Calculated properties

DD-r²SCAN predicts that the vacancy (VSi) in Si-I (in its lowest form at each charge) (remark: the spin is unsure) has a transition level above valence band (0/-1) of 0.74 eV, a pressure coefficient of the transition level's height above the valence band (0/-1) of 3 meV/GPa and a pressure coefficient of the transition level's depth below the conduction band (0/-1) of -20 meV/GPa. r²SCAN+rVV10 gives an adatom of Ni on free-standing monolayer GaSe (remark: the same atoms are lower as another defect; such values missed their lab check) a transition level above valence band (+1/0) of 0.65 eV, a transition level below conduction band (+1/0) of 1.94 eV, a transition level relative to the vacuum level (+1/0) of -5.44 eV, a transition level above valence band (0/-1) of 2.12 eV, a transition level below conduction band (0/-1) of 0.47 eV and a transition level relative to the vacuum level (0/-1) of -3.96 eV. PBEsol on r²SCAN geometries gives an extra Zn atom in fluorosilicate glass (SiOF) with 7% F (mean over cells' lowest sites) (remark: not checked against measurements; the glass is a bond-switching model) a transition level above valence band (+2/0) of 2.11 eV. r²SCAN predicts that an extra Ir atom in amorphous SiO2 (mean over cells' lowest sites) (remark: not checked against measurements; a learned potential made the glass) has a transition level above valence band (+2/+1) of 1.16 eV, a transition level above valence band (+1/0) of 2.39 eV and a transition level above valence band (0/-1) of 4.29 eV. G₀W₀@r²SCAN + r²SCAN relaxation energies predicts that interstitial Si (Si_i) in zincblende AlAs (remark: a lower state may be missing; a charge may not be stable; not converged with the cell's size; not checked against measurements) has a transition level above valence band (+2/+1) of 1.40 eV, a transition level above valence band (+1/0) of 1.47 eV and a transition level above valence band (0/-1) of 2.17 eV. r²SCAN+rVV10 + spin-orbit coupling predicts that the intralayer S interstitial in freestanding monolayer 2H-WS2 under 2% biaxial compressive strain (remark: the same atoms are lower as another defect; such values missed their lab check) has a transition level above valence band (+2/+1) of -0.65 eV, a transition level below conduction band (+2/+1) of 2.41 eV, a transition level relative to the vacuum level (+2/+1) of -6.30 eV, a transition level above valence band (+1/0) of 0.20 eV, a transition level below conduction band (+1/0) of 1.56 eV and a transition level relative to the vacuum level (+1/0) of -5.45 eV. rev-vdW-DF2 gives substitutional Cr on the Hf site in freestanding 1T-HfS2 monolayer (remark: depends on the cell's size; one charge is never the lowest in HSE06 (negative U); such values missed their lab check) a transition level above valence band (+1/0) of -0.68 eV, a transition level below conduction band (+1/0) of 1.90 eV and a transition level relative to the vacuum level (+1/0) of -7.20 eV. rev-vdW-DF2 predicts that an adatom of K on free-standing monolayer 1T-PtSe2 (remark: depends on the cell's size; a carrier spreads over the cell; such values missed their lab check) has a transition level above valence band (+1/0) of 0.95 eV, a transition level below conduction band (+1/0) of 0.36 eV, a transition level relative to the vacuum level (+1/0) of -4.91 eV, a transition level above valence band (0/-1) of 1.66 eV, a transition level below conduction band (0/-1) of -0.36 eV and a transition level relative to the vacuum level (0/-1) of -4.20 eV. G₀W₀@r²SCAN + r²SCAN+rVV10 relaxation energies gives interstitial Si (Si_i) in GeAsSe (Pnna, No. 52) (remark: a lower state may be missing; the guest may have taken a host atom's site; not converged with the cell's size; not checked against measurements) a transition level above valence band (+1/0) of 1.08 eV. HSE predicts that a single Ge atom adsorbed on free-standing puckered GeSe monolayer (remark: an unsure charge correction; a charge is only barely stable; such values missed their lab check) has a transition level above valence band (-1/-2) of 1.87 eV, a transition level below conduction band (-1/-2) of 0.04 eV and a transition level relative to the vacuum level (-1/-2) of -3.24 eV. DD-RSH-CAM predicts that interstitial Si (Si_i) in 2H-AlN (remark: a lower state may be missing; the guest may have taken a host atom's site; this method missed its lab check) has a transition level above valence band (+4/+2) of 2.85 eV and a transition level below conduction band (+4/+2) of 3.54 eV. G₀W₀@r²SCAN + r²SCAN relaxation energies gives interstitial Cl (Cl_i) in α-Al2O3 (remark: a lower state may be missing; the guest may have taken a host atom's site; the host's gap may be too narrow; the carriers probably lie mostly on the host's atoms; not converged with the cell's size; not checked against measurements) a transition level above valence band (+1/-1) of 4.37 eV.